| Formula | Symmetry | System | Method | Remark | Result |
|---|---|---|---|---|---|
| Tl2HfTe3 | P21/m | - | strained cells' levels (r²SCAN, without spin-orbit coupling) | - | CBM deformation potential E_def 1.1 eV |
| Sc2SnO5 | #38 | - | DFT (r2SCAN) | - | volume 13.3 Å^3/atom |
| Bi2SnTe4 | R-3m | - | Boltzmann equation in r²SCAN+rVV10 | - | off-diagonal share of the lattice thermal conductivity at 300 K from r2SCAN Boltzmann transport 13.00 %; average frequency-normalised phonon broadening at 300 K from r2SCAN including dispersion interactions 3.0 % |
| W2OsB2 | #58 | - | r²SCAN, intrinsic part, bands filled at 300 K | - | r2SCAN spin Hall conductivity with spin polarization parallel to the spin current 356 ħ/e S/cm; spin-Hall conductivity (SHC) at the r²SCAN level -277 ħ/e S/cm |
| BaLaGa3O7 | #35 | - | MPB, on r²SCAN with the gap of HSE06 | - | lower wavelength bound of a waveguide's anomalous-dispersion regime 626 nm |
| Zn3PBr3 | Pm | - | HSEsol | - | volume 25.8 Å^3/atom |
| Na2Pb(BO3)2 | #148 | - | hybrid DFT (HSE06) | - | calculated lowest direct bandgap 3.86 eV |
| TaNb4C4 | #87 | - | DFT (r2SCAN) | - | shear modulus μ 167 GPa; Young's modulus 413 GPa |
| La3Mg7In4 | #71 | (123) slab | r²SCAN+rVV10 | - | WF 3.77 eV |
| Cd4MnTe5 | I-4 | - | DFT (r2SCAN) | without scattering by spins | a-axis lattice thermal conductivity at 300 K (r2SCAN, phonon BTE) 5.03 W m-1 K-1; r2SCAN lattice thermal conductivity κL in the b direction at 300 K from the phonon Boltzmann equation 5.03 W m-1 K-1; κL along c at 300 K (r2SCAN-BTE) 4.74 W m-1 K-1; isotropic average of the lattice thermal conductivity tensor at 300 K without isotopic disorder (phonon Boltzmann equation, r2SCAN meta-GGA) 4.98 W m-1 K-1; maximum directional lattice thermal conductivity at 300 K from the Boltzmann transport equation with r2SCAN 5.03 W m-1 K-1 |
| Ti2SnSi3 | #59 | - | the bands' velocities (r²SCAN, with PBEsol's spin-orbit correction) | - | r2SCAN plasma energy including any spin-orbit correction 2.52 eV |
| Sc4SiTe3 | #13 | (010) slab | r²SCAN+rVV10 | - | WF 3.52 eV |
| CaCrO4 | #141 | - | HSE06 with spin-orbit coupling | - | calculated energy band gap 3.69 eV |
| Ir2Ag | #164 | (01-11) slab | DFT (r2SCAN) | - | γ_surf 1.85 J/m^2 |
| FeSi-type RuGe | - | - | Boltzmann equation in r²SCAN | - | off-diagonal share of the lattice thermal conductivity at 300 K from r2SCAN Boltzmann transport 1.71 %; max/min LTC anisotropy at 300 K (DFT-r2SCAN + BTE) 1.00; lowest directional κL at 300 K (r2SCAN, phonon BTE) 8.95 W m-1 K-1; ⟨Γ/ω⟩ (phonon BTE, r2SCAN, 300 K) 0.71 %; average κL (r2SCAN, 300 K) 9 W m-1 K-1 |
| YPS | #62 | - | DFT (r2SCAN) | - | shear modulus μ 56 GPa; Young's modulus 137 GPa |